Computed values

Within a collision-limit estimate on PBE0-D3(BJ), the gas-phase reaction ZrCp2Cl2 → ZrCpCl2 + Cp (remark: not checked against measurements) is found to have an upper-bound log10 k(p→∞) at 200 °C, with k in s⁻¹ of -18.6, an upper-bound log10 k(p→∞) at 300 °C, with k in s⁻¹ of -11.8 and an upper-bound log10 k(p→∞) at 400 °C, with k in s⁻¹ of -7.0.
Within PBEsol on r2SCAN geometries, 1/3[$\bar{1}$2$\bar{1}$0](10$\bar{1}$0) slip in AlN (P6$_3$mc, No. 186) (for the 1.79 Å interplanar gap, with 10×10²⁰ valence-band holes per cubic centimetre) (remark: not checked against measurements) is found to have an unstable stacking-fault energy, relaxed only along the normal of 2417 mJ/m².